We ran r²SCAN on RhIr (space group I4₁/amd, No. 141) and found that its imaginary part of the dielectric constant due to interband transitions at 3 eV is 16 and its imaginary part of the dielectric constant due to interband transitions at 5 eV is 4.0. When Pd₈GaBi₂ (space group C2/m, No. 12) is calculated with r²SCAN, the imaginary part of the dielectric constant due to interband transitions at 0.5 eV is 89, the imaginary part of the dielectric constant due to interband transitions at 0.75 eV is 55, the imaginary part of the dielectric constant due to interband transitions at 1 eV is 40, the imaginary part of the dielectric constant due to interband transitions at 1.25 eV is 36, the imaginary part of the dielectric constant due to interband transitions at 1.5 eV is 28 and the imaginary part of the dielectric constant due to interband transitions at 2 eV is 19. We ran r²SCAN on Sr3Pt2Si2 (space group Immm) and found that its imaginary part of the dielectric constant due to interband transitions at 3 eV is 6.0 and its imaginary part of the dielectric constant due to interband transitions at 5 eV is 4.3. When HfNiPdZn (space group F-43m, No. 216) is calculated with r²SCAN, the imaginary part of the dielectric constant due to interband transitions at 3 eV is 9.9 and the imaginary part of the dielectric constant due to interband transitions at 5 eV is 12. When Y₂Pt₉Bi (space group P4/mmm, No. 123) is calculated with r²SCAN, the imaginary part of the dielectric constant due to interband transitions at 3 eV is 23 and the imaginary part of the dielectric constant due to interband transitions at 5 eV is 11. When Ba₂ZnBi₆ (space group C2/m, No. 12) is calculated with r2SCAN+rVV10, the imaginary part of the dielectric constant due to interband transitions at 0.5 eV is 76, the imaginary part of the dielectric constant due to interband transitions at 0.75 eV is 60, the imaginary part of the dielectric constant due to interband transitions at 1 eV is 46, the imaginary part of the dielectric constant due to interband transitions at 1.25 eV is 35, the imaginary part of the dielectric constant due to interband transitions at 1.5 eV is 28 and the imaginary part of the dielectric constant due to interband transitions at 2 eV is 20. When Nb₄InSnC₂ (space group P-6m2, No. 187) is calculated with r²SCAN, the imaginary part of the dielectric constant due to interband transitions at 3 eV is 17 and the imaginary part of the dielectric constant due to interband transitions at 5 eV is 14. When Hf4InSn (space group Cmmm) is calculated with r²SCAN, the imaginary part of the dielectric constant due to interband transitions at 3 eV is 21 and the imaginary part of the dielectric constant due to interband transitions at 5 eV is 12. We ran r²SCAN on TaRuRhAl (space group F-43m, No. 216) and found that its imaginary part of the dielectric constant due to interband transitions at 0.5 eV is 39, its imaginary part of the dielectric constant due to interband transitions at 0.75 eV is 23, its imaginary part of the dielectric constant due to interband transitions at 1 eV is 15, its imaginary part of the dielectric constant due to interband transitions at 1.25 eV is 8.7, its imaginary part of the dielectric constant due to interband transitions at 1.5 eV is 8.6 and its imaginary part of the dielectric constant due to interband transitions at 2 eV is 16. When Zr₄Ir₃Pt (space group Pm, No. 6) is calculated with r²SCAN, the imaginary part of the dielectric constant due to interband transitions at 3 eV is 20 and the imaginary part of the dielectric constant due to interband transitions at 5 eV is 14. We ran r²SCAN on MgRhZn₂ (space group P4/mmm, No. 123) and found that its imaginary part of the dielectric constant due to interband transitions at 3 eV is 11 and its imaginary part of the dielectric constant due to interband transitions at 5 eV is 6.6. We ran r²SCAN on YW₂Si₂ (space group I4/mmm, No. 139) and found that its imaginary part of the dielectric constant due to interband transitions at 3 eV is 19 and its imaginary part of the dielectric constant due to interband transitions at 5 eV is 8.6. When ZrNi₂Ir (space group P4/mmm, No. 123) is calculated with r²SCAN, the imaginary part of the dielectric constant due to interband transitions at 0.5 eV is 26, the imaginary part of the dielectric constant due to interband transitions at 0.75 eV is 26, the imaginary part of the dielectric constant due to interband transitions at 1 eV is 24, the imaginary part of the dielectric constant due to interband transitions at 1.25 eV is 27, the imaginary part of the dielectric constant due to interband transitions at 1.5 eV is 26 and the imaginary part of the dielectric constant due to interband transitions at 2 eV is 37. We ran r²SCAN on NiPt₂Cu (space group R-3m, No. 166) and found that its imaginary part of the dielectric constant due to interband transitions at 3 eV is 11 and its imaginary part of the dielectric constant due to interband transitions at 5 eV is 4.9. When MgHfAu₄ (space group C2/m, No. 12) is calculated with r²SCAN, the imaginary part of the dielectric constant due to interband transitions at 0.5 eV is 33, the imaginary part of the dielectric constant due to interband transitions at 0.75 eV is 25, the imaginary part of the dielectric constant due to interband transitions at 1 eV is 20, the imaginary part of the dielectric constant due to interband transitions at 1.25 eV is 16, the imaginary part of the dielectric constant due to interband transitions at 1.5 eV is 17 and the imaginary part of the dielectric constant due to interband transitions at 2 eV is 18. When Zr₄Fe₅Al (space group P4/mmm, No. 123) is calculated with r²SCAN, the imaginary part of the dielectric constant due to interband transitions at 3 eV is 18 and the imaginary part of the dielectric constant due to interband transitions at 5 eV is 12. We ran r²SCAN on PrCuIn (space group P-62m, No. 189) and found that its imaginary part of the dielectric constant due to interband transitions at 3 eV is 17 and its imaginary part of the dielectric constant due to interband transitions at 5 eV is 7.2. When Sr₂InBi₄ (space group P-4m2, No. 115) is calculated with r2SCAN+rVV10, the imaginary part of the dielectric constant due to interband transitions at 3 eV is 11 and the imaginary part of the dielectric constant due to interband transitions at 5 eV is 6.9. We ran r²SCAN on IrPtSb₄ (space group P2₁/c, No. 14) and found that its imaginary part of the dielectric constant due to interband transitions at 3 eV is 21 and its imaginary part of the dielectric constant due to interband transitions at 5 eV is 10. When AuSbSe (space group Pmn2₁, No. 31) is calculated with r2SCAN+rVV10, the imaginary part of the dielectric constant due to interband transitions at 3 eV is 12 and the imaginary part of the dielectric constant due to interband transitions at 5 eV is 7.6. We ran r²SCAN on TaNb6Zn (space group Amm2) and found that its imaginary part of the dielectric constant due to interband transitions at 3 eV is 16 and its imaginary part of the dielectric constant due to interband transitions at 5 eV is 15. When Ta₄SnGeC₂ (space group P-6m2, No. 187) is calculated with r²SCAN, the imaginary part of the dielectric constant due to interband transitions at 0.5 eV is 38, the imaginary part of the dielectric constant due to interband transitions at 0.75 eV is 56, the imaginary part of the dielectric constant due to interband transitions at 1 eV is 43, the imaginary part of the dielectric constant due to interband transitions at 1.25 eV is 36, the imaginary part of the dielectric constant due to interband transitions at 1.5 eV is 29 and the imaginary part of the dielectric constant due to interband transitions at 2 eV is 18. We ran r²SCAN on HfTaC₂ (space group P4/mmm, No. 123) and found that its imaginary part of the dielectric constant due to interband transitions at 0.5 eV is 12, its imaginary part of the dielectric constant due to interband transitions at 0.75 eV is 10, its imaginary part of the dielectric constant due to interband transitions at 1 eV is 7.1, its imaginary part of the dielectric constant due to interband transitions at 1.25 eV is 5.8, its imaginary part of the dielectric constant due to interband transitions at 1.5 eV is 4.9 and its imaginary part of the dielectric constant due to interband transitions at 2 eV is 4.8. We ran r²SCAN on CaLaPdZn (space group Amm2, No. 38) and found that its imaginary part of the dielectric constant due to interband transitions at 3 eV is 7.1 and its imaginary part of the dielectric constant due to interband transitions at 5 eV is 4.6.